DFT results

| Crystal | Space group | Case | Theory | Result |
|---|---|---|---|---|
| Al₂O₅Ti₃ | No. 51 | - | r2SCAN+U | maximum local magnetic moment 0.82 μ_B; Js 0.00 T |
| Mo2B2O9 | C2 | - | r2SCAN | volume per atom 13 A^3/atom |
| Bi₂O₆Pt | No. 14 | - | r2SCAN+rVV10 | calculated density 9.84 g cm⁻³; decomposition energy ΔEd (compound minus competing phases) 83 meV atom⁻¹; cohesive energy 4.12 eV per atom |
| LiN₈Ti₂V₂Zn₃ | No. 81 | - | r2SCAN | compression modulus 153 GPa |
| CuAuSe | P21 | no spin | r2SCAN+rVV10 | calculated density 9.32 g cm⁻³; cohesive energy 3.59 eV per atom; density of states at the Fermi energy 0.01 per eV per atom |
| AgCd₂Te₃Tl (112̄3) | No. 194 | - | r2SCAN+rVV10 | surface energy 0.3 J/m² |
| NNiSr | No. 131 | double counting: fixed, bands: r2scan, kelvin: 600 | r2SCAN+DMFT at 600 K with a fixed double counting, paramagnetic | Eg (DMFT, paramagnetic) 0.0 eV; max. long-lived local moment mz (DMFT, PM phase) 0.19 μ_B; largest equal-time local moment ⟨m_z²⟩^(1/2) from dynamical mean-field theory (DMFT) 1.06 μ_B |
| Na₄SSe₄W | No. 14 | - | r2SCAN | total magnetic moment per atom 0.0 μ_B/atom |